Computed values

We ran r²SCAN on the (10-10) face of NiAs-type IrSb (Sb-terminated, with 2 Ir beneath) and found that its work function φ is 4.8 eV.

When the (101) surface of V5As3 (space group I4/mcm) (ending in V over As) is calculated with r²SCAN, the surface energy is 1.1 J/m^2.